Li3Zn (Fm-3m) by DFT-r2SCAN -> formation energy -0.07 eV per atom